Formula	Case	Method	Remark	Result
Ru(0001) (clean surface)	surface Ru atom (bonded to H and 9 Ru, and to Si of the adsorbate; 0.1 Å above the adsorbate-free surface's top heavy atom; one of 3 alike) beside reacted SiH4 (split into SiH (on Ru) and 3 × H (on Ru)), adsorbed at an areal density of 0.99/nm²	PBEsol ΔSCF on r2SCAN+rVV10 geometries	its lab check passed, but had no case like this; other products may be lower	Ru 3d5/2 core-level binding energy (CLBE, Fermi-level reference, aligned to one measured peak) 279.63 eV; Ru 3d5/2 BE shift from the substrate signal -0.36 eV
bare RuAl(110)	surface Ru atom (bonded to 6 Al and 4 Ru, and to Cl of the adsorbate; 0.1 Å above the adsorbate-free surface's top heavy atom; one of 3 alike) beside intact adsorbed MoOCl4, coverage 1.00 per nm²	RPBE ΔSCF on r2SCAN+rVV10 geometries	its lab check passed, but had no case like this; its calibration, in a metal, may not carry over; at best metastable, as a reacted form is lower	Ru 3d5/2 core-level binding energy (CLBE, Fermi-level reference, aligned to one measured peak) 278.76 eV